Computed values

Within r2SCAN, the (11-20) surface of ZnSiO3 (space group R3m) (9.4 Å film) is found to have an electron affinity of 3.7 eV.

Within PBEsol, the (010) surface of SrMgH4 (space group Cmc21) (19.9 Å film) is found to have an electron affinity of 2.3 eV.

Within HSE06, the (100) surface plane of inverse perovskite GeOSr₃ (space group No. 62) (d_slab = 3.5 Å) is found to have an electron affinity of 2.3 eV.

A 2D sheet of rhombohedral CI₂Y₂ (space group No. 166) (layer count 2) was studied in LDA, where its electron affinity equals 4.9 eV.

Within r2SCAN-L, a 2D sheet of monoclinic ordered WS₁.₅Te₀.₅ (space group No. 12) (layer count 2) is found to have an electron affinity of 3.3 eV.

Within HSE06, the (11-20) surface plane of hexagonal Lu₂O₂Se (space group No. 194) (d_slab = 3.7 Å) is found to have an electron affinity of 2.8 eV.

A 2D sheet of Al₂S₃ was studied in r2SCAN+rVV10, where its electron affinity equals 3.6 eV.

Within HSE06, the (010) surface of YAsS (space group Pnma) (3.8 Å film) is found to have an electron affinity of 4.5 eV.